First-principles data

formula  symmetry  case  theory  remark  surface energy [J/m2]
VAu8  I4/mmm  (001) surface, 8.0 Å film  DFT (r2SCAN)  not the ground state  1.16
Sc2ZnAl3  P63/mmc  (10-10) surface, 13.8 Å film  r2SCAN+rVV10  -  1.59